{"formula": "Ni3IrGe2Si2", "sg": "Pm", "case": "uniaxial strain ∥ [001]: -2.4%", "xc": "PBEsol", "theoretical band gap Eg [eV]": 0.0}